Simulation summary

formula & space group & theory & shear modulus (Hill average) [GPa] & Young's modulus (Hill average) [GPa] & elastic constant C11 [GPa] & elastic constant C12 [GPa] & elastic constant C13 [GPa] & elastic constant C33 [GPa] \\
\hline
CoPt$_{2}$Fe & I$\bar{4}$m2 & EAM (force field) & 57.95 & 160.4 & 284.6 & 210.7 & 210.7 & 247.3 \\